{"compound": "orthorhombic Al3 Ni1 Pd2 Rh3 Zn3", "space_group": "#44", "method": "optPBE-vdW", "average volume per atom [Å3/atom]": 13.8}
{"compound": "trigonal Br6 Ca1 La1 Na1", "space_group": "#143", "system": "-0.75% biaxial strain parallel to (11-20)", "method": "GGA-PBEsol", "average volume per atom [Å3/atom]": 26.9}
{"compound": "antimonselite (antimony selenide)", "system": "under biaxial strain of -3% in the (010) plane, other dimensions fixed", "method": "r2SCAN+D3(BJ)", "remark": "doubtful", "E(ε) − E(0) [meV per atom]": 9.577}
{"compound": "orthorhombic Ba1 Bi1 Br1 Ca3 Te2", "space_group": "#71", "method": "PET-OMat-S (machine-learned potential)", "Voigt–Reuss–Hill shear modulus [GPa]": 17.28, "Hill Young's modulus E_H [GPa]": 43.09, "maximum phonon frequency at Γ (simulation cell) [1/cm]": 157.4, "enthalpy of mixing ΔH_mix from the I4/mmm end members Ba4BiTe2Br and Ca4BiTe2Br [meV per atom]": 37.46, "VRH Poisson's ratio": 0.247, "v_L (polycrystal) [km/s]": 3.340}
{"compound": "LaNb2Ru3", "space_group": "P4/mmm", "method": "GGA-PBEsol", "theoretical bandgap [eV]": 0.00}
{"compound": "hexagonal Mg1 O2 Zn1", "space_group": "#187", "method": "LDA", "average volume per atom [Å3/atom]": 10.9}
{"compound": "monoclinic C3 Ge2 Si2 Sn3", "space_group": "#8", "method": "r²SCAN", "remark": "doubtful", "enthalpy of mixing ΔH_mix from the Cm end members Sn3Si4C3 and Sn3Ge4C3 [meV per atom]": 17.43}
{"compound": "rhombohedral F3 Li3 Mo1 O3", "space_group": "#146", "system": "-1% biaxial strain parallel to (0001)", "method": "DD-PBE0", "theoretical min. direct gap [eV]": 7.442}
{"compound": "Zr2TaNb5S12", "space_group": "P1", "method": "LDA", "remark": "doubtful: it includes the strain energy of another functional's geometry", "E_f [eV atom⁻¹]": -1.24}
{"compound": "A15 Mo3Pt", "method": "LDA", "E_f [eV atom⁻¹]": -0.12}
{"compound": "orthorhombic Ir3 Mo4 Pt1", "space_group": "#42", "method": "LDA", "remark": "doubtful: it includes the strain energy of another functional's geometry", "E_f [eV atom⁻¹]": -0.35}
{"compound": "hexagonal Co1 Ir1 V1", "space_group": "#194", "method": "SG4", "average volume per atom [Å3/atom]": 12.2}